DFT results

Within r²SCAN+rVV10, the reaction Mo(PhEt)2 → Mo(PhEt)* + PhEt* (Mo(PhEt)2 = bis(ethylbenzene)molybdenum) at a full inhibitor layer of bis(dimethylamino)dimethylsilane (bound by SiMe2(NMe2)2 → SiC6H17N2* + ½ H2; 2.0 per nm²) on clean Mo(110) (cell footprint 1.54 nm²) (remark: not checked against measurements; a higher saddle may lie on the way; from a constrained structure, not a true saddle; the inhibitors move aside, over an unknown barrier) is found to have a ΔE‡ (from the adsorbed state) of 3.82 eV. Tricarbonyl(trimethylenemethane)ruthenium adsorbed on α-cristobalite SiO2(101) slab terminated with chlorine at 4.9 atoms/nm² (cell footprint 1.63 nm²) was studied in ωB97M-V//r²SCAN+rVV10 (remark: not checked against measurements), where its molecular adsorption energy, E(surface + molecule) − E(surface) − E(molecule) equals -0.53 eV. 1T-nickel ditelluride was studied in PBEsol + Boltzmann transport with electron-phonon scattering (remark: the same calculation in r2SCAN missed its lab check; without dispersion, so weakly bound layers or chains may lie too far apart), where its a-axis phonon-limited resistivity at 295 K equals 17.7 μΩ cm, its c-axis phonon-limited resistivity at 295 K equals 18.8 μΩ cm, its phonon-limited ρ (295 K, from direction-averaged σ) equals 18.1 μΩ cm and its electron mean free path λ at 295 K, from the ρλ product and the phonon-limited resistivity equals 6.74 nm. the gas-phase reaction CH3NCO → CH3 + NCO was studied in PBE0-D3(BJ) (remark: not checked against measurements), where its enthalpy of reaction at 298 K equals 381.4 kJ mol⁻¹ and its ΔS_reaction (T = 298 K, P = 1 bar) equals 141 J/(mol K). the decomposition of chemisorbed or physisorbed CH3CH2CH2 to surface-bound CH3CHCH2 and H on Ni/Si-terminated NiSi(111) was studied in harmonic transition-state theory on optB88-vdW//rev-vdW-DF2 (remark: the same calculation in rev-vdW-DF2 missed its lab check on barriers; the barrier may be too low, as DFT didn't follow the whole path), where its log10 of the forward rate constant in s⁻¹ at 200 °C equals -1.0, its log10 of the forward rate constant in s⁻¹ at 300 °C equals 1.4, its log10 of the forward rate constant in s⁻¹ at 400 °C equals 3.1 and its lg(k_rev/s⁻¹) at 300 °C, site-normalised, unit coverages equals 0.0. Within r²SCAN ΔSCF on r²SCAN+rVV10 geometries, an O atom (bonded to C and Hf) of intact adsorbed Hf(OMe)4 on clean W(110) (adsorbed at an areal density of 0.88/nm²) (remark: not checked against measurements) is found to have a core-level O 1s binding-energy shift (relative to O bonded to C and Hf in gaseous Hf(OMe)4, after adding the adsorbate-free surface's work function) of -0.54 eV, an initial-state part of the O 1s shift (relative to O bonded to C and Hf in gaseous Hf(OMe)4, after adding the adsorbate-free surface's work function) of 1.40 eV and a final-state (screening) part of the O 1s shift (relative to O bonded to C and Hf in gaseous Hf(OMe)4, after adding the adsorbate-free surface's work function) of -1.94 eV. A Si atom (in CH3Cl2Si; bonded to C and 2 Cl, and to Ru of the surface) of reacted SiMeCl3 (split into CH3Cl2Si (on Ru) and Cl (on Ru)) on bare Ru(0001) (coverage 0.99 per nm²) was studied in PBEsol ΔSCF on r²SCAN+rVV10 geometries (remark: not checked against measurements; other products may be lower), where its core-level Si 2p3/2 binding-energy shift (relative to Si bonded to C and 3 Cl in gaseous SiMeCl3, after adding the adsorbate-free surface's work function) equals -2.99 eV. Within PBE0-D3(BJ), the gas-phase reaction Ag(mmp) → Ag + mmp (mmp: 1-methoxy-2-methyl-2-propoxo) is found to have a minimum Ag-O distance to the leaving ligand in the reactant of 2.066 Å, a longest Ag-O(leaving ligand) distance in the reactant geometry of 2.571 Å, a Σ(Wiberg-Mayer bond orders) to the leaving ligand of 0.62, a QTAIM charge of the leaving ligand in the reactant of -0.60 e and an unrelaxed electronic dissociation energy of 199 kJ mol⁻¹. The reaction Zr(NMe2)4 → Zr(NMe2)3* + NMe2* (Zr(NMe2)4 = tetrakis(dimethylamido)zirconium) at a full inhibitor layer of (dimethylamino)trimethylsilane (bound by SiMe3(NMe2) + H* → SiC3H9* + C2H7N; 3.0 per nm²), less one molecule per cell, on monoclinic ZrO2(-111), hydroxylated (4.5 bridging OH per nm²) (cell footprint 1.33 nm²) was studied in optB88-vdW//r²SCAN+rVV10 (remark: not checked against measurements; other bonds change too), where its final-state energy with products adsorbed, relative to reactants at infinite separation equals -1.68 eV. Within r2SCAN meta-GGA, Ge on N's site at the I2 stacking fault on (0001) in InN [P63mc] (charge -1) (remark: not checked against measurements) is found to have a dopant segregation energy at the site closest to the fault plane, taken from the side of the polar fault with the lower dopant energy, negative values meaning segregation is favored of -0.089 eV. a ferroelectric o-phase (Pca21) Hf0.5Zr0.5O2 (001) layer between two grounded Zr-terminated ZrN (111) contacts (8 cation layers, ordered alloy, rock-salt ZrN strained to match the film, abrupt interfaces, single domain, polarization referenced to cubic fluorite) was studied in PBEsol on r²SCAN+rVV10 geometries (remark: not checked against measurements; the electrode is strained by up to 6.7%; a band edge is near the Fermi level in r2SCAN+rVV10, so carriers may spill into the film), where its Ez in the film (+z along the out-of-plane polarization) equals -3.1 MV/cm. An In atom (bonded to 6 O; 3.52 Å from the defect) at an O vacancy (charge 0; the missing O was bonded to 1 In, 1 Ga and 2 Zn; nearest metals Ga at 1.7 Å, Zn at 1.8 Å, Zn at 1.9 Å, In at 2.6 Å and Ga at 3.3 Å) in non-crystalline In–Ga–Zn oxide with [In]:[Ga]:[Zn] = 3:1:2 was studied in r2SCAN meta-GGA (remark: such values missed their lab check, which had only other elements; a learned potential made the glass), where its quadrupole coupling constant C_Q of ¹¹⁵In equals 279 MHz and its EFG tensor asymmetry equals 0.38. 1/6[11-2](111) slip in cubic indium monoarsenide (InAs) [F-43m] (glide set, 3% normal compression of the slip plane, enthalpy-type fault energy at the fixed normal stress this strain produces) was studied in r2SCAN meta-GGA, where its magnitude of the slip vector equals 2.494 Å. the process GaH2F(g) + e⁻ → GaHF(g) + H⁺(g) + 2e⁻ was studied in ωB97M-V//ωB97X-D3(BJ) (remark: not checked against measurements), where its thermodynamic threshold (T = 0 K) equals 16.77 eV. gaseous ReCl6 was studied in PBE0-D3(BJ) (remark: spin-orbit coupling is treated only roughly), where its permanent dipole moment equals 0.00 D, its HOMO level equals -8.20 eV, its theoretical E_LUMO − E_HOMO equals 2.10 eV, its zero-point vibrational energy (ZPVE) equals 20.7 kJ mol⁻¹, its standard entropy S° at 298 K equals 428 J/(mol K) and its wavenumber of the strongest IR-active mode in the harmonic approximation equals 375 cm⁻¹. An O atom (bonded to 3 In and 1 Ga; 2.64 Å from the defect) at an O vacancy (charge 0; the missing O was bonded to 3 In and 1 Zn; nearest metals Zn at 1.8 Å, In at 2.1 Å, In at 2.6 Å, In at 2.7 Å and Ga at 3.1 Å) in non-crystalline In–Ga–Zn oxide with [In]:[Ga]:[Zn] = 4:2:3 was studied in HSE06 on r²SCAN geometries (remark: such values missed their lab check; a learned potential made the glass), where its C_Q(¹⁷O) equals 1.72 MHz. The reaction Ru(EtCp)2 → C14H17Ru* + H* (by C-H scission; Ru(EtCp)2 = bis(ethylcyclopentadienyl)ruthenium) at a full inhibitor layer of butanethiol (bound by BuSH → C4H9S* + ½ H2; 6.1 per nm²), less one molecule per cell, on clean Cu(111) (at a gas pressure of 10 Pa, in a 1.48 nm² simulation cell) was studied in transition-state theory on optB88-vdW//r²SCAN+rVV10 (remark: not checked against measurements; an unconfirmed saddle; with estimated vibrations), where its Arrhenius Ea of the reaction from the adsorbed state at 250 °C equals 2.40 eV, its log10 of the rate constant from the adsorbed state in s⁻¹ at 250 °C equals -9.3, its log10 of the rate constant of the reverse reaction in s⁻¹ at 250 °C equals 7.9 and its base-10 logarithm of the reactive sticking coefficient, 250 °C equals -18.7. 5-atom molybdenum cluster on the (111) surface of platinum (most stable cluster geometry obtained, surface reaction not included) was studied in DFT (PBEsol) (remark: the same calculation in r2SCAN+rVV10 missed its lab check; rests on an intact structure that is metastable against reacting with the surface), where its cluster binding energy per atom vs. separated adatoms on the surface (positive = bound) equals 0.61 eV, its binding energy of one atom to the rest of the adsorbed cluster, relative to an isolated adatom (positive if bound) equals 0.54 eV, its energy per metal atom referenced to the bulk phase of the metal equals 1.07 eV, its cluster binding energy per atom with respect to atoms in vacuum (> 0 if bound) equals 6.05 eV and its E_3 + E_2 − EN (adsorbed clusters, N the total number of atoms) equals 0.91 eV. Within HSE06 hybrid DFT, a Rh-for-Ga substitution in monoclinic indium gallium zinc oxide (InGaZnO4) [P2/m] (chemically ordered cations, lowest-energy relaxed structure in each charge state) (remark: the supercell may bias an open shell's anisotropy; not checked against measurements) is found to have a CTL (+2/+1) referenced to the valence band edge, cell volume changed hydrostatically by -1.5% of 0.566 eV, a CTL (+2/+1) referenced to the valence band edge, cell volume changed hydrostatically by +1.5% of 0.665 eV, a (+2/+1) charge transition level above the VBM at -2% biaxial strain in the (001) plane of 0.677 eV, a (+2/+1) charge transition level above the VBM at +2% biaxial strain in the (001) plane of 0.598 eV, an ε(+2/+1) − E_VBM under [100] uniaxial stress at -1% strain of 0.576 eV and an ε(+2/+1) − E_VBM under [100] uniaxial stress at +1% strain of 0.658 eV. Within LC-ωPBE-D3(BJ)/SMD//B3LYP-D4, Nb-O bond breaking by HF(aq) in Nb2O5 modeled as a NbO(OH)2-ONbO(OH)2 cluster (3 added explicit waters, c(etchant) = 1 mol/L, via initial addition of the new group to the metal) (remark: this method missed its lab check; includes the metal's uptake of water; the metal may hold too few waters; forms with a further bridge, which can be much lower, were left out) is found to have a free energy of the pre-reaction complex with respect to the isolated reactants at 25 °C of 11.7 kJ mol⁻¹, a Gibbs energy change at 25 °C on going from the separated reactants to transition state 1 (Nb-F formation accompanied by 2 H transfers) of 28.2 kJ mol⁻¹, a Gibbs free energy of the intermediate (bond intact, new non-water ligand on the metal) relative to the separated reactants at 25 °C of -37.3 kJ mol⁻¹ and a ΔG(separated reactants → product complex) at 25 °C of -16.6 kJ mol⁻¹. Si [Fd-3m] (in uniaxial strain normal to (110), lateral lattice held) was studied in r2SCAN meta-GGA, where its true stress σ at a tensile strain of 18% equals 21.4 GPa, its true stress σ at a tensile strain of 21% equals 22.6 GPa, its true stress σ at a tensile strain of 24% equals 23.2 GPa, its true stress σ at a tensile strain of 27% equals 23.2 GPa, its true stress σ at a tensile strain of 30% equals 22.9 GPa and its true stress σ at a tensile strain of 33% equals 22.3 GPa. Within ωB97M-V//ωB97X-D3(BJ), gaseous RhCp(C2Me2)(CO) (name: (2-butyne)(carbonyl)(cyclopentadienyl)rhodium) (remark: not checked against measurements) is found to have a VIE of 7.24 eV, an adiabatic ionisation energy of 6.67 eV and an adiabatic EA (anion rearranges during geometry optimization) of 0.08 eV. Within ωB97M-V//ωB97X-D3(BJ), the insertion reaction AlCl3 + SiH2 → Al(SiH2Cl)Cl2 in the gas phase is found to have a ΔH_rxn at 298 K of -160.0 kJ mol⁻¹, a ΔGr at 1 bar and 100 °C of -108.4 kJ mol⁻¹, a ΔGr at 1 bar and 200 °C of -93.8 kJ mol⁻¹, a ΔGr at 1 bar and 300 °C of -79.2 kJ mol⁻¹ and a ΔGr at 1 bar and 400 °C of -64.6 kJ mol⁻¹. a freestanding (0001)-oriented film of wurtzite AlN (P63mc, 6 cation layers thick) (2×2 in-plane cell, positive termination decorated with Cl⁻ and negative termination with H⁺, 4 of each per 33 Å²) was studied in r²SCAN+rVV10 (remark: not checked against measurements; includes the effect of the field from its faces' net charge), where its excess stress per surface in the direction of the 6.20 Å cell edge (positive values tensile) equals 0.74 N/m, its half the slab's total excess 2D stress perpendicular to the 6.20 Å lattice vector (tensile positive) equals 0.74 N/m and its magnitude of the shear component of the excess stress per face along the 6.20 Å axis equals 0.00 N/m.